DFT results

formula; symmetry; method; computed band gap [eV]
Ni3Co2Pt; Pm; DFT-HSE06; 0.00